DFT results

When betaII-lithium zinc orthosilicate is calculated with HSE06, the formation energy per atom is -2.40 eV/atom.